Calculated properties

formula  space group  system  method  remark  result
O vacancy with added Cl near the Si4O5N2/Si(001) interface  -  0.3 Å into the amorphous Si4O5N2 from interface 1  DFT-HSE06  one site in one model; the passivant doesn't stay bonded at the defect; its depth differs with its charge; this method missed its lab check  ε(0/-1) − E_VBM, Si 0.90 eV
the reaction TiCl4* → TiCl3* + Cl* on Al-terminated γ-TiAl(110) precovered with 8.8 H per nm²  -  1.37 nm² cell  harmonic transition-state theory on optB88-vdW//rev-vdW-DF2  the same calculation in rev-vdW-DF2 missed its lab check on clean surfaces' barriers; may be too fast, as any rise to the separated fragments isn't counted  base-10 logarithm of the forward reaction rate constant in s⁻¹ at 200 °C 8.1; base-10 logarithm of the forward reaction rate constant in s⁻¹ at 300 °C 9.0; base-10 logarithm of the forward reaction rate constant in s⁻¹ at 400 °C 9.6; log₁₀ of the reaction probability per gas-surface collision at 300 °C, without blocking by the layer 0.0
gaseous CoF(iPr-amd)  -  name: (N,N'-diisopropylacetamidinato)fluorocobalt  ωB97M-V//ωB97X-D3(BJ)  -  spin multiplicity of the ground state 4
In atom dissolved interstitially in amorphous La2O3  -  charge +1, Fermi level at mid-gap, mean over cells' lowest sites  DD-PBE0 on r²SCAN geometries  not checked against measurements; a learned potential made the glass; the glass settled further in some cells; this method may prefer other sites  solution energy relative to a free In atom -2.69 eV
Co diffusion along the coincidence interface of Ru(0001) with β-Si3N4(0001)  -  matched at 25:3 surface cells, rotated by 30°, Si3N4 strained by 2.6% and 2.6%  DFT-r2SCAN  this method missed its lab check; an idealized interface  E_a along [2-1-10], with any defect formation energy included 2.94 eV; E_a along [01-10], with any defect formation energy included 2.94 eV; minimum activation energy over directions, referenced to bulk diffusion -1.86 eV; E_a,gb(min) − E_a,bulk + ΔE_seg -2.55 eV
amorphous Ga-Zn oxide (Ga:Zn = 1:1)  -  Zn atom (bonded to 4 O; 3.85 Å from the defect) at interstitial H (charge +1; as a hydroxyl; nearest metals Ga at 2.4 Å, Zn at 2.5 Å, Ga at 2.6 Å, Zn at 3.1 Å and Zn at 3.1 Å)  LAK on r²SCAN geometries  such values missed their lab check; a learned potential made the glass; includes a lasting rearrangement of the glass  ⁶⁷Zn NMR quadrupolar coupling parameter C_Q -31.3 MHz
amorphous indium zinc oxide with an atomic In:Zn ratio of 2:1  -  O atom (bonded to 3 In and 1 Zn; 3.29 Å from the defect) at an O vacancy holding one H (charge +1; as H on metal; the missing O was bonded to 4 In; nearest metals In at 1.9 Å, In at 2.4 Å, In at 2.4 Å, In at 2.8 Å and Zn at 3.5 Å)  DFT-r2SCAN  such values missed their lab check; a learned potential made the glass  ¹⁷O NMR quadrupolar coupling parameter C_Q 1.73 MHz; quadrupolar asymmetry parameter η_Q 0.68
hexagonal tungsten carbide  P-6m2  Zr diffusion by exchange with a vacancy, on W's site, paired with a vacancy of W  RPBE on r²SCAN geometries  the same calculation in r2SCAN missed its lab check; may not be converged with the cell's size  activation energy of diffusion at a fixed vacancy concentration 3.15 eV
interstitial N at the Σ9 (114)[1-10] symmetric tilt grain boundary in bcc Mo  -  one N atom per 0.21 nm² of boundary, pulled along its normal at 0 K with the lateral lattice held, 36-site bicrystal 4.5 Å across at its narrowest with boundaries 14 Å apart, strain counted from the clean bicrystal's length, tension positive  RPBE  not fully relaxed  normal stress under 18% tensile strain 14.5 GPa
the gas-phase protolysis SiF2(NH2)2 + NH3 → SiF(NH2)3 + HF  -  -  ωB97M-V//ωB97X-D3(BJ)  this method missed its lab check on activation energies; the saddle lies below the separated products  enthalpy barrier at 298 K with respect to the free reactants on the singlet potential energy surface 76.6 kJ/mol
underdense amorphous InGaZnO4 of density 5.53 g/cm³  -  O atom (neighbours Zn at 1.83 Å (which has 3 O), Ga at 1.84 Å (4 O), In at 2.15 Å (6 O); 3.07 Å from the defect) at an O vacancy (charge +2; the missing O was bonded to 1 Ga and 3 Zn; nearest metals Ga at 2.3 Å, Zn at 2.6 Å, Zn at 3.1 Å, Zn at 3.5 Å and Ga at 3.6 Å), 1 eV broadening, energy scale calibrated to ZnO's measured peak  r²SCAN with a full core hole  not checked against measurements; a learned potential made the glass  absolute height of the 1st of 2 peaks in the oxygen K-edge absorption spectrum 0.97 Mb; O K-edge XANES peak height (absolute cross section, 2nd of 2 peaks) 0.94 Mb
aqueous cleavage of the Si-N bond of Si(OPO(OH)2)(OH)2-NHSiH3 (a cluster model of nitride in phosphoric acid) by water (helped by NH3)  -  3 further explicit waters, etchant at 1 mol/L, associative path  B3LYP-D4/C-PCM  this method missed its lab check; ωB97M-V's Si-N barriers are far below those from measured etch rates  Gibbs energy change at 25 °C on going from the structure at the foot of the ωB97M-V barrier to the one at its top 63.6 kJ/mol
regular Hf atom (as a self-trapping site) near the interface of HfO2/SiO2 on Si0.75Ge0.25(001) strained to Si  -  2.8 Å into the amorphous HfO2 from interface 3, the second interface of SiO2 with HfO2, at a site bonded to 5 O, Fermi level at the VBM of Si0.75Ge0.25  DFT-r2SCAN  one site in one model; not checked against measurements  charge-state 0 formation energy measured from the as-built neutral site 0.00 eV
alpha-alumina  -  O-Hf pair (O_i–Hf_Al), charge +2, spin 1/2, about C1 symmetry, nucleus: O with 4 Al at 1.88 to 2.08 Å and 1 O at 2.16 Å, 2.16 Å from the atom with the most spin  DFT-HSE06  -  integrated p spin density inside the atomic PAW sphere 0.214 electrons
2H-MoTe2 (P63/mmc) substitutionally doped with antimony to 2.6×10²⁰ cm⁻³ (1% of the tellurium sites)  -  bulk layered crystal, periodic array of neutral dopants, at the undoped r2SCAN+rVV10 lattice, no spin-orbit coupling  LAK on r²SCAN+rVV10 geometries  not checked against measurements  Fermi level depth below the valence band maximum (undoped host, rigid-band approximation, same hole concentration) 0.081 eV; g(E_F) of the undoped host in the rigid-band model at equal hole concentration 5.9e+21 per eV per cm³
the aqueous oxidation of the Zn-Te bond of Zn(OH)(H2O)2-TeH (a cluster model of ZnTe) by Br2  -  3 further explicit waters, etchant at 1 mol/L, multistep oxidation  ωB97M-V/C-PCM//B3LYP-D4  this method missed its lab check; the metal has fewer neighbors than in many solids, so may react far more easily than its film; the metal may hold too few waters; ωB97M-V's barriers on metals are below measured ones  free energy of activation ΔG_act (25 °C, max. rise from reactants or any prior minimum) 6.1 kJ/mol; per-bond log10 TST rate (rate in s⁻¹) for 1 M etchant at T = 25 °C 11.7
amorphous indium gallium oxide with an atomic In:Ga ratio of 1:5  -  In atom (with a share of the trapped electrons; neighbours O at 2.12, 2.13, 2.13 and 2.51 Å; nearest metal Ga at 2.53 Å; 3.01 Å from the defect) at interstitial H (charge -1; as a hydroxyl; nearest metals Ga at 2.2 Å, Ga at 2.4 Å, In at 2.7 Å, In at 3.0 Å and Ga at 3.2 Å)  DFT-r2SCAN  not checked against measurements; a learned potential made the glass; metals trap two of the electrons, and in HSE06 such forms are almost never as stable as charge +1; includes a lasting rearrangement of the glass; without the cell's charged background, about 0.2 eV higher per unit of positive charge; with the core hole its sign may differ  initial-state indium 1s core-electron binding energy minus its mean value in the film without defects 0.32 eV; defect-induced initial-state shift in the In 1s binding energy of the same atom -0.09 eV
interstitial N2 in amorphous In-Zn-O (In:Zn = 1:5)  -  -  HSE06 (relaxed in HSE06)  a learned potential made the glass; not checked against measurements; a lower hop is often missed; one hop doesn't show how mobile it is  standard deviation across sites adjoining voids of the lowest barrier height ΔE‡ for one-step relocation of N2 (net charge 0) 0.49 eV
amorphous gallium zinc oxide with an atomic Ga:Zn ratio of 5:1  -  O atom (neighbours Ga at 1.82 Å (which has 4 O), Ga at 1.96 Å (4 O), Zn at 2.07 Å (6 O)), defect-free, quenched sample 6, 1 eV broadening, energy scale calibrated to ZnO's measured peak  LAK with a full core hole on r²SCAN geometries  not checked against measurements; a learned potential made the glass  absolute height of the 1st of 2 peaks in the oxygen K-edge absorption spectrum 1.06 Mb; O K-edge XANES peak height (absolute cross section, 2nd of 2 peaks) 0.49 Mb
(V_O + F) near the interface of cation-terminated In0.5Ga0.5As(001) with overlying Al2O3  -  0.1 Å into the In0.5Ga0.5As from interface 1, the upper cation-terminated (001) face of In0.5Ga0.5As against Al2O3  HISS  one site in one model; shallow levels aren't counted; includes a wider rearrangement of the stack  equilibrium defect charge state across the full band gap of In0.5Ga0.5As 1 e
the aqueous cleavage of the Si-Si bond of Si(SiH3)(OH)2-SiH3 (a cluster model of silicon) by F⁻  -  6 further explicit waters, etchant at 1 mol/L, associative path  ωB97M-V/SMD//B3LYP-D4  this method missed its lab check  relative Gibbs energy of the pre-reactive complex (25 °C, separated reactants as zero) 1.8 kJ/mol; free energy of the Si–F bond-forming transition state TS1 relative to the isolated reactants at 25 °C 30.2 kJ/mol; G_rel of the 1st intermediate (adduct, T = 25 °C, referenced to separated reactants) 15.3 kJ/mol; free energy of the Si–Si cleavage transition state TS2 at 25 °C relative to the reactants at infinite separation 34.4 kJ/mol; Gibbs energy of the 2nd intermediate with respect to the infinitely separated reactants at 25 °C (bond ruptured, new group attached to the centre) 16.7 kJ/mol; Gibbs free energy of TS3 (H transfer) relative to the separated reactants at 25 °C 17.6 kJ/mol
amorphous gallium zinc oxide with an atomic Ga:Zn ratio of 2:1  -  Ga atom (bonded to 4 O; 3.88 Å from the defect) at an O vacancy holding two H (charge +2; as one H on metal and a hydroxyl; the missing O was bonded to 2 Ga and 1 Zn; nearest metals Zn at 1.7 Å, Ga at 1.8 Å, Ga at 3.1 Å, Ga at 3.3 Å and Ga at 3.3 Å)  HSE06 on r²SCAN geometries  such values missed their lab check; a learned potential made the glass; includes a lasting rearrangement of the glass  C_Q(⁷¹Ga) 13.2 MHz
non-crystalline In–Ga–Zn oxide with [In]:[Ga]:[Zn] = 2:1:3  -  In atom (bonded to 6 O at 2.06 to 2.31 Å), defect-free, quenched sample 6  DFT-r2SCAN  such values missed their lab check, which had only other elements; a learned potential made the glass  ¹¹⁵In NQCC (C_Q) -164 MHz; quadrupolar asymmetry parameter η_Q 0.36
bare monoclinic HfO2(-111)  -  intact adsorbed AlMe2(OiPr), coverage 0.76 per nm²  r²SCAN on r²SCAN+rVV10 geometries  -  ΔE_vac relative to the adsorbate-free surface -0.30 eV